formula & symmetry & method & volume [Å³/atom] \\
\hline
MnSiB & No. 63 & r2SCAN & 9.7 \\